SiH4 (#15), under an applied pressure of 6 GPa
functional: r2SCAN+D3(BJ)
median energy of the optical transitions: 8.671 eV